Calculated properties

Compound & Method & Valence band offset ΔE_v (positive if lower in BN) [eV] & Conduction band offset ΔE_c (positive if lower in BN) [eV] \\
\hline
Fddd RuAl2(111) on F-43m BN(110) & r2SCAN+rVV10 with HSE06 band edges & 3.43 & -1.77 \\